First-principles data

Formula  Space group  System  measured  Method  Remark  Result
Ga8Se5S3  P3m1  -  -  HSE06@PBE  -  theoretical maximum gap around the Fermi energy 1.795 eV; theoretical E_LUMO − E_HOMO 1.795 eV
intermetallic Ag2PdSn  Pmmn  -  -  PBE  -  DOS within ~0.2 eV of E_F 0.328 states/eV per atom
CaPbMo2O8  I-4  neutral H interstitial, 24-atom cell, from the pure elements  -  PBE  doubtful: it includes the strain energy of another functional's geometry  E_form 1.25 eV
alpha-quartz germanium dioxide  P3221  (0001) surface plane, 7.7-Å-thick slab  -  rev-vdW-DF2  -  surface energy σ 1.12 J/m2
wurtzite GaN  P63mc  -  formation enthalpy = -37.7 kcal/mol (standard heat of formation extracted from N2 equilibrium pressure curve, equilibrium N2 pressure)  LDA  doubtful: it includes the strain energy of another functional's geometry  heat of formation -0.71 eV/atom
intermetallic RhCo  Amm2  -  -  PBEsol  -  heat of formation 0.08 eV/atom
intermetallic AuCu3Sn4  P2/m  neutral Sn_Cu (site 1 of 3), 32-atom simulation cell  -  PBE  -  DOS within ~0.4 eV of E_F 0.369 states/eV per atom
PdCu5P2As2  Fmm2  -  -  PBE  -  heat of formation 0.15 eV/atom